Calculated properties

Al(N(CH3)2)I adsorbed on Al/Cu-terminated η2-CuAl(001) (axes b < c < a) by rev-vdW-DF2 (remark: this method missed its lab check) -> formation energy (against Al(s), CH4(g), NH3(g), HI(g) and H2(g)) -1.39 eV
thermal ALD of Ni on Ni(111) from NiCl2, then CH3CH(CH3)OH, doses: 10 Pa for 2 s then 100 Pa for 10 s, with 5 s purges by a mean-field microkinetic model on rev-vdW-DF2 (worse than guessing on published processes) (remark: this model missed its lab check; growth may be false or begin too cold, as the functionals may put it too far downhill; may miss an oxide, with no Hubbard U; by-products leave only because the model's crowding weakens their binding; unlimited, CVD-like growth from an endless supply of gas) -> net Ni growth per cycle (400 °C) 2.4 atoms/nm²
gaseous Al(CH3O)3 by ωB97X-D3(BJ) -> dipole moment 0.01 D
Co(0001) surface with an adatom, reaction Co* + 2 Hhfac(g) → Co(hfac)2(g) + H2(g) at the added Co atom (originally bonded to 3 Co), 1.31 nm² slab cell by rev-vdW-DF2//r2SCAN+rVV10 (remark: not checked against measurements; another spin state is close in energy) -> overall reaction energy per atom removed -0.19 eV
GaN, Mn–Li complex (MnGa–LiGa), charge +1, spin 1/2, about Cs symmetry, nucleus: N with 3 Ga at 1.94 Å, 5.13 Å from the atom with the most spin by PBEsol on HSE06 geometries (remark: the ground state is unsure; may not be the lowest state of this charge; may be spin-contaminated) -> isotropic ¹⁴N hyperfine coupling a -16.5 MHz, axial ¹⁴N hyperfine coupling b (A∥ = a + 2b) -24.4 MHz, quadrupole coupling eQVzz/h of ¹⁴N 2.21 MHz, net spin on the atom (in its Voronoi cell) -0.534 electrons
polar orthorhombic (Pca21) HfO2 with Y on 3.12% of the cation sites and F on 1.56% of the anion sites, stress-free, one quasi-random Hf31YO63F cell by r2SCAN meta-GGA (remark: not checked against measurements) -> Hill bulk modulus 219 GPa, Hill shear modulus 116 GPa
amorphous SiO2 slab bearing 4.1 OH per square nanometer of surface, band of the Si-O stretch of OH bonded to Hf and Si (one mode per cell) at the reacting site before the step O-H* + O-HfBr3* → (O)2HfBr2* + HBr (earlier: HfBr4 binds at O-H and loses Br as HBr), 1.5 nm² per periodic cell by DFT (PBEsol) (remark: such values missed their lab check in r2SCAN+rVV10; one small patch, and a learned potential made the glass) -> harmonic wavenumber 817 cm-1
TeO2 glass, reaction Te-O + NH3 → Te-NH2 + H-O of one molecule with one Te-O bond, activated complex for one scissile bond (1.95 Å, chosen for a low TS), attacked Te center bound to 4 O, leaving-group O to 2 Te at 134° to the scissile bond by r2SCAN+rVV10 (remark: a learned potential made the glass; leaves out any barrier to the bond's final parting) -> Bader charge of the attacked Te 2.30 e, Bader charge of the leaving O -1.20 e, Bader charge of the molecule's N -1.28 e, Bader charge of the transferred H 0.60 e